- (101) surface of α-cristobalite SiO₂ with 4.9 Q³ silanols/nm², band of the symmetric Si-C stretch of CH3 bonded to Si (mixed with the symmetric Si-O stretch of O bonded to two Si; one mode per cell) at the reacting site before the step O-SiMe3* + Sn(NMe2)4 → O-Sn(NMe2)3* + SiMe3(NMe2) (earlier: SiMe3(NMe2) binds at O-H and loses NMe2 as HNMe2), cell covering 1.6 square nanometres: PBEsol (remark: not checked against measurements; less sure, as it couples to atoms that were held) infrared band strength per cell for out-of-plane polarisation 5.7 km/mol